Calculations on a surface N atom (bonded to 2 H and Al, and to Mo of the adsorbate; accepting an H bond from N, donating 2 H bonds to N; 0.2 Å above the adsorbate-free surface's top heavy atom) beside intact adsorbed MoO2Cl2 on AlN(0001) with 0.75 ML NH2 and 0.25 ML NH3 together capping every top Al atom (1.00 nm⁻² coverage) with r2SCAN ΔSCF on r2SCAN+rVV10 geometries (remark: its lab check passed, but had no case like this; the slab has an unscreened polarization field) yield a final-state component of the N 1s CLS (referenced to the substrate line) of 0.30 eV.